[HSE06] K2BaSnI6 (space group R3), -1.6% uniaxial strain along [11-20]: cell volume per atom = 49.5 Å^3/atom
[LDA] C₃NbTa₂V₃ (space group P3m1): cell volume per atom = 11.9 Å^3/atom
[r2SCAN] CoNTi₂ (space group Cmcm): cell volume per atom = 11.4 Å^3/atom
[HSE06] PbSSeSn (space group P2/m), biaxially strained by -0.8% in the (010) plane: cell volume per atom = 26.8 Å^3/atom